{"formula": "wolframite-type magnesium tungstate", "case": "-1% equibiaxial strain in (001)", "xc": "r2SCAN", "remark": "without LO-TO splitting", "maximum zone-center phonon frequency (no LO-TO splitting) [cm-1]": 930, "experimental value": "unstrained MgWO4 (wolframite, P2/c): highest zone-centre phonon = 916.8 cm⁻¹ (298 K, highest Raman-active mode, Ag; infrared modes not listed, Raman spectroscopy)"}
{"formula": "RhAl3S6", "sg": "R-3", "xc": "PBEsol", "remark": "without LO-TO splitting", "maximum zone-center phonon frequency (no LO-TO splitting) [cm-1]": 398}
{"formula": "niobium nitride (Nb3N)", "sg": "#187", "case": "constrained to the Re3N lattice", "xc": "HSE06", "remark": "without LO-TO splitting", "maximum zone-center phonon frequency (no LO-TO splitting) [cm-1]": 764}
{"formula": "magnesium lead iron sulfide (MgPb2Fe2S5)", "sg": "#160", "xc": "PBEsol", "remark": "without LO-TO splitting", "maximum zone-center phonon frequency (no LO-TO splitting) [cm-1]": 295}
{"formula": "calcium iridium hydride (Ca2IrH5)", "sg": "#107", "xc": "SOGGA", "remark": "without LO-TO splitting", "maximum zone-center phonon frequency (no LO-TO splitting) [cm-1]": 1977}
{"formula": "magnesium calcium rhodium germanide (MgCaRh2Ge2)", "sg": "#99", "xc": "PBEsol", "remark": "without LO-TO splitting", "maximum zone-center phonon frequency (no LO-TO splitting) [cm-1]": 257}
{"formula": "B3P2Sb", "sg": "P3m1", "case": "+1% biaxial strain in the (0001) plane", "xc": "PBEsol", "remark": "without LO-TO splitting", "maximum zone-center phonon frequency (no LO-TO splitting) [cm-1]": 785}
{"formula": "CsHS", "sg": "P21/m", "case": "+0.5% biaxial strain in the (010) plane", "xc": "r2SCAN", "remark": "without LO-TO splitting", "maximum zone-center phonon frequency (no LO-TO splitting) [cm-1]": 2660}